First-principles data

r²SCAN gives an O vacancy with added H near the interface of amorphous HfO2 on amorphous InGaZnO4 (1.0 Å into the amorphous InGaZnO4 from interface 1) (remark: one site in one model; shallow levels aren't counted; the passivant doesn't stay bonded at the defect; includes a wider rearrangement of the stack) a thermodynamically stable charge state for all Fermi levels in the gap of amorphous InGaZnO$_{4}$ of 3 e.

rev-vdW-DF2//r2SCAN+rVV10 gives α-cristobalite SiO$_{2}$(101) (4.9 single silanols per nm²) with adsorbed HfF$_{4}$ (molecularly adsorbed at 0.61 per nm²) (remark: the same calculation in r2SCAN+rVV10 missed its lab check) an E$_{slab}$+ads − E$_{slab}$ − E$_{ads}$,free of -1.34 eV.

HSE06 ΔSCF on r2SCAN geometries gives the S$_{O}$–Va$_{O}$ pair in wurtzite ZnO (charge +2, atom: Zn with 2 O at 1.87 Å and 1 S at 2.21 Å, 2.2 Å from the defect) (remark: such values missed their lab check, which had only other elements) a Zn 2p core-level shift (CLS) referenced to the ideal bulk crystal of 1.87 eV.

PBE0-D3(BJ)/SMD//B3LYP-D4 predicts that the aqueous cleavage of the Si-N bond of Si(OH)3-N(SiH3)2 (a cluster model of silicon nitride) by H3PO4 (3 further explicit waters, etchant at 1 mol/L, associative path) (remark: this method missed its lab check; ωB97M-V's Si-N barriers are far below those from measured etch rates) has a ΔG‡ at 25 °C (maximum rise in G from the reactants or any prior minimum) of 73.6 kJ/mol and a base-10 logarithm of the per-bond Eyring rate in s⁻¹ at 25 °C and an etchant concentration of 1 mol L⁻¹ of -0.1.

ωB97M-V//ωB97X-D3(BJ) gives the gas-phase dissociation SnF4(OMe2)⁺ (in loosely held pieces) → SnF4 + Me2O⁺ (remark: not checked against measurements) a D(0 K) of 0.27 eV.

r2SCAN-D4//ωB97X-D3(BJ) predicts that the gas-phase dissociative ionization e⁻ + MoO2(NMe2)2 → MoO(NMe2)2 + O⁺ + 2 e⁻ (remark: not checked against measurements) has a 0 K thermochemical limit for the reaction of 20.75 eV.

ωB97X-D3(BJ) predicts that the gas-phase reaction MoOCl4 + SiH(OSiH3)3 → MoO(Si(OSiH3)3)Cl3 + HCl (second reactant: a molecular model of a hydride; surface modeled: silica) has a H-Cl distance (new bond, second product) of 1.28 Å and a Mayer bond order of the new H-Cl bond in the second product of 0.99.

rev-vdW-DF2 gives CN adspecies on the Si termination of TaSi$_{2}$(10-12) (remark: the surface itself rearranges) a net Bader charge of the adsorbate of -1.36 e, an adsorption-induced work function shift Δφ for a surface area of 1.53 nm² per adsorbate of -0.01 eV and an upper end of the adsorbate's harmonic vibrational spectrum of 1583 1/cm.